First-principles data

r²SCAN gives an O atom (bonded to 1 Ga and 2 Zn; 3.85 Å from the defect) at an O vacancy (charge +2; the missing O was bonded to 2 In and 1 Ga; nearest metals Ga at 1.7 Å, In at 2.5 Å, In at 2.7 Å, Zn at 3.1 Å and In at 3.4 Å) in amorphous InGaZnO4 of low density (4.75 g/cm³) (remark: such values missed their lab check; a learned potential made the glass) a quadrupole coupling C_Q of ¹⁷O of 4.35 MHz and a field-gradient asymmetry η of 0.29.